First-principles data

crystal, space group, functional, result
InNi2Zr2, P42/mnm, DFT (r2SCAN), avg. Bader vol. (Zr) 14.4 Å3; avg. Bader vol. (Ni) 17.2 Å3; avg. Bader vol. (In) 22.3 Å3
Ba3Eu2N6Si2, C2/c, DFT (r2SCAN), avg. Bader vol. (Ba) 25.4 Å3; avg. Bader vol. (Eu) 20.6 Å3; avg. Bader vol. (Si) 3.6 Å3; avg. Bader vol. (N) 17.9 Å3
As4Ga5In, R3m, r2SCAN+rVV10, avg. Bader vol. (In) 30.4 Å3; avg. Bader vol. (Ga) 18.4 Å3; avg. Bader vol. (As) 28.3 Å3
Cu3La3Ni, C2/m, DFT (r2SCAN), avg. Bader vol. (La) 24.9 Å3; avg. Bader vol. (Ni) 19.0 Å3; avg. Bader vol. (Cu) 21.8 Å3
AuIn5Te8, P-42m, r2SCAN+rVV10, avg. Bader vol. (Au) 29.5 Å3; avg. Bader vol. (In) 24.7 Å3; avg. Bader vol. (Te) 41.5 Å3
FeNi3Zn, C2/m, DFT (r2SCAN), avg. Bader vol. (Fe) 10.7 Å3; avg. Bader vol. (Ni) 11.5 Å3; avg. Bader vol. (Zn) 11.0 Å3
CrZn7, Fm-3m, DFT (r2SCAN), avg. Bader vol. (Cr) 12.7 Å3; avg. Bader vol. (Zn) 14.3 Å3
Na8O14Ti5, P-1, DFT (r2SCAN), avg. Bader vol. (Na) 8.1 Å3; avg. Bader vol. (Ti) 7.1 Å3; avg. Bader vol. (O) 15.3 Å3